Simulation summary

1. bare TiN(100), (1,3-cyclohexadiene)(p-cymene)ruthenium adsorbed on a full inhibitor layer of aniline (bound by aniline → C6H6N* + ½ H2; 4.5 per nm²), less one molecule per cell,, 1.78 nm² cell: rev-vdW-DF2//r²SCAN+rVV10 (remark: not checked against measurements; its electronic state is in doubt) energy of molecular adsorption, with negative values meaning bound -0.82 eV
2. amorphous HfO₂ with 6.7×10¹⁴ OH/cm², reaction OH* + OctPO3H2 → C8H18O3P* + H2O (with further changes of bonds; OctPO3H2 = octylphosphonic acid), at a gas pressure of 10 Pa, in a 2.39 nm² simulation cell: transition-state theory on r²SCAN+rVV10 (remark: this method missed its lab check on sticking probabilities; a lower path may exist; no saddle was found; one patch of a glass that a learned potential made; other bonds change too; with estimated vibrations) log10 of the net rate per site in s⁻¹ at 150 °C, ignoring competing reactions 4.3, log10 of the net rate per site in s⁻¹ at 250 °C, ignoring competing reactions 4.2, log10 of the net rate per site in s⁻¹ at 350 °C, ignoring competing reactions 4.2, log10 of the net rate per site in s⁻¹ at 450 °C, ignoring competing reactions 4.1